CuMoO4 (P-1), calculated at 300 K | DFT-r2SCAN | frequency below which heat is carried (50%) 63 cm-1 | frequency below which heat is carried (90%) 223 cm-1
Ba2Cu2HfS5 (C2/m) | DFT-r2SCAN | energy above hull 0.0 meV/atom | cohesive energy 4.96 eV/atom | density 5.53 g/cm³ | formation energy with spin-orbit coupling -1.662 eV/atom
Ti4O3F9 (C2) | DFT-HSE06 | electronic permittivity 4.23 | refractive index 2.06 | birefringence 0.719 | reflectance below the gap 0.119 | electronic polarisability 27.0 Å³ per formula unit
Bi3In5S12 (C2/m) | r2SCAN + SOC | undoped carriers of each sign (900 K) 3e+16 per cm³
PbIBr (Pnma) | r2SCAN+rVV10 | nearest neighbours (Pb–Br) 2.98 Å | nearest neighbours (Pb–I) 3.21 Å
MgV2O4 (I41/a) | r2SCAN+U | rms displacement along one axis at 0 K (Mg) 0.048 Å | rms displacement along one axis at 0 K (V) 0.038 Å | rms displacement along one axis at 0 K (O) 0.052 Å
La2H4S (R-3m), at 300 K | DFT-r2SCAN | frequency below which heat is carried (50%) 85 cm-1 | frequency below which heat is carried (90%) 153 cm-1
Ba6Zn6ZrS14 (I4/mcm) | r2SCAN+rVV10 | vibrational free energy (50 K) 32 meV/atom | vibrational free energy (100 K) 27 meV/atom | vibrational free energy (200 K) 7 meV/atom | vibrational free energy (298 K) -24 meV/atom | vibrational free energy (600 K) -161 meV/atom | vibrational free energy (1000 K) -402 meV/atom